First-principles data

At the PBEsol level, BaGaGeH (P3m1) shows a compression modulus of 50 GPa.